DFT results

With PBEsol on HSE06 geometries, we obtain for a B–Mg defect pair (B_Al–Mg_Al) in wurtzite AlN [P6_3mc, no. 186] (charge 0, spin 1/2, about Cs symmetry, nucleus: Al with 4 N at 1.89 to 1.90 Å, 4.6 Å from the atom with the most spin, mean of 2 alike) (remark: the isotropic part lacks core polarization) an isotropic ²⁷Al hyperfine coupling a of 3.54 MHz and an axial ²⁷Al hyperfine coupling b (A∥ = a + 2b) of 1.42 MHz.

Calculations on a F–N defect pair (F_O–N_O) in theta-Al2O3 [C2/m, no. 12] (charge +1, spin 1/2, on the O site with 3 Al at a mean 1.83 Å and the O site with 3 Al at a mean 1.79 Å, about C1 symmetry, nucleus: Al with 3 O at 1.75 to 1.79 Å and 1 N at 1.83 Å, 1.83 Å from the atom with the most spin) with DD-PBE0 on HSE06 geometries (remark: the isotropic part lacks core polarization) yield an isotropic ²⁷Al hyperfine coupling a of -34.3 MHz and an axial ²⁷Al hyperfine coupling b (A∥ = a + 2b) of -0.78 MHz.